- bixbyite indium(III) oxide (space group Ia-3), scandium-on-indium substitution (Sc_In), charge +1, spin 1/2, on the In site with 6 O at a mean 2.19 Å, about C1 symmetry, nucleus: Sc with 6 O at 2.06 to 2.21 Å, part of the defect, 2.19 Å from the atom with the most spin: r2SCAN on HSE06 geometries (remark: not checked against measurements) ⁴⁵Sc quadrupolar coupling constant CQ -20.2 MHz
- amorphous indium gallium zinc oxide with an atomic ratio of In:Ga:Zn = 3:1:1, Zn atom (bonded to 5 O; to 4 O without the defect; 2.73 Å from the defect) at interstitial H (charge +1; as a hydroxyl; nearest metals Zn at 2.5 Å, In at 2.7 Å, Zn at 2.7 Å, In at 2.8 Å and Zn at 2.8 Å): LAK on r2SCAN geometries (remark: such values missed their lab check; a learned potential made the glass) C_Q (e²qQ/h) of ⁶⁷Zn 7.4 MHz
- amorphous indium gallium zinc oxide with an atomic ratio of In:Ga:Zn = 4:1:1, 13 non-hydroxyl O atoms (those within 4 Å of the defect) at interstitial H (charge -1; as a hydroxyl; nearest metals Ga at 2.4 Å, In at 2.6 Å, In at 2.7 Å, In at 2.8 Å and In at 3.2 Å): r2SCAN meta-GGA (remark: not checked against measurements; a learned potential made the glass; metals trap two of the electrons, and in HSE06 such forms are almost never as stable as charge +1; includes a lasting rearrangement of the glass; without the cell's charged background, about 0.2 eV higher per unit of positive charge) initial-state contribution to the mean oxygen 1s binding-energy shift from the same atoms in the absence of the defect -0.11 eV
- first transition state in the aqueous cleavage of the Si-O bond of Si(OH)3-OTi(OH)3 (a cluster model of a silicate of Ti) by H3PO4, 3 further explicit waters, etchant at 1 mol/L, associative path; at this point: Si-O forms: B3LYP-D4/C-PCM Si(central)–O(leaving) bond length 1.647 Å, unsigned wavenumber of the imaginary mode 139 cm⁻¹, Si-O distance (forming bond) 2.225 Å, ∠(incoming group···central atom–leaving group) 85 degrees
- a 4-atom In cluster on bare NiSi(010), in the setting Pnma, whose b is the shortest axis, lowest form found, unreacted with the surface: r2SCAN+rVV10 (remark: this method missed its lab check; a larger cell may hold a lower, longer shape; the thin slab distorts; the surface is metastable, as it has a lower form) binding energy per atom relative to isolated adatoms (positive = bound) -0.18 eV, binding energy of one atom to the rest of the adsorbed cluster, relative to an isolated adatom (positive if bound) -0.50 eV, mean adsorption energy per atom relative to free atoms (positive = exothermic) 3.28 eV, binding energy relative to separate adsorbed clusters of 2 and 2 atoms (positive if bound) -0.47 eV
- polar orthorhombic (Pca21) Hf0.5Zr0.5O2 with Ti on 6.25% of the cation sites, (111) film, 0% epitaxial strain, one Hf15Zr15Ti2O64 SQS supercell: r2SCAN+rVV10 effective CN of Ti 5.9, mean bond length of titanium atoms 2.015 Å, effective CN of Hf 6.8, mean bond length of hafnium atoms 2.130 Å, effective CN of Zr 6.7, mean bond length of zirconium atoms 2.142 Å
- ZrO2 with the monoclinic P21/c structure, Gd acceptors on 12.5% of the cation sublattice, O-site vacancies (3.12%) providing charge compensation, in-plane cell vectors of the polar phase's (001) plane scaled by 0% biaxial strain, own orientation of lowest energy, one special quasi-random Zr28Gd4O62 cell: r2SCAN+rVV10 (remark: not checked against measurements) mean static dielectric constant at fixed strain 19.5, static κ normal to the film at fixed strain, long axis out-of-plane, 2-fold axis in-plane 16.8, mean electronic dielectric constant 4.76, smallest principal static relative permittivity, strain-clamped 16.6, middle eigenvalue of the static dielectric tensor at fixed strain 20.6, maximum principal static dielectric constant, strain-clamped 21.3
- low-density amorphous InGaZnO4 (5.24 g/cm³), O atom (bonded to 2 In and 1 Ga at 1.81 to 2.12 Å), quenched structure 8, no defects: HSE06 on r2SCAN geometries (remark: such values missed their lab check; a learned potential made the glass) electric quadrupole coupling constant C_Q of the O-17 nucleus 5.72 MHz
- c-C(CH2CH3)(O)CCCCH/Ru(10-15): rev-vdW-DF2 adsorbate net charge from Bader charge analysis -1.57 e, work function shift on adsorption at 1 adsorbate per 1.35 nm² -0.25 eV, highest adsorbate normal-mode frequency (harmonic approximation) 3040 cm⁻¹
- wurtzite Al0.75Sc0.25N doped with 8.33% B on the cation sites, no applied stress, one quasirandom Al32Sc12B4N48 supercell, lowest-energy route found for polarity inversion of 48 f.u., path unconstrained: r2SCAN+rVV10 (remark: not checked against measurements) polarization reversal barrier 48.8 meV per formula unit
- Si42C10O64 model of amorphous silicon oxycarbide containing 9 at.% carbon and no hydrogen, one NO molecule, most favorable site in one cell, center to nearest glass atom 3.09 Å before insertion, shortest contact after insertion 2.90 Å for N–O: PBE0-D3(BJ) on r2SCAN+rVV10 geometries (remark: not checked against measurements; the glass is a bond-switching model; the search can miss sites where the gas takes an electron or reacts) gas insertion energy E_ins (w.r.t. the free gas, negative for binding) -0.33 eV
- substitutional W impurity at a lattice site 4.6 Å beneath the (110) surface of Ta: r2SCAN+rVV10 on rescaled rev-vdW-DF2 geometries (remark: the same calculation in rev-vdW-DF2 missed its lab check on pure metals) W-for-Ta substitution energy vs. solid tungsten and tantalum -0.21 eV
- bare MgO(100), reaction MgCl2* + NH3(g) → MgCl2(NH3)* at a top Mg atom (originally bonded to 5 O), 1.41 nm² cell: HSE06-D3(BJ)//r2SCAN+rVV10 (remark: not checked against measurements; a state may be metastable) energy change on ligand uptake -0.85 eV
- chd adsorbed on Mo(111), chd: 1,3-cyclohexadiene: r2SCAN+rVV10//rev-vdW-DF2 (remark: the same calculation in rev-vdW-DF2 missed its lab check on binding energies) ΔG_ads (harmonic approximation, 200 °C, 10 Pa) -1.52 eV, ΔG_ads (harmonic approximation, 300 °C, 10 Pa) -1.24 eV, ΔG_ads (harmonic approximation, 400 °C, 10 Pa) -0.96 eV
- platinum dialuminide (space group Fm-3m), F bound to the Al vacancy, F coordinated by 2 Al, one Pt displaced from its lattice site onto the Al sublattice: r2SCAN meta-GGA (remark: rough, from a coarse k-mesh) Ω_rel -1.2 Å³
- surface reaction cyclo[C(CHC)CHCHCHCH](a) → CHCHCHCHCCHC(a) on the Rh(111) facet: RPBE//rev-vdW-DF2 (remark: not checked against measurements) reaction energy with each species adsorbed separately 0.34 eV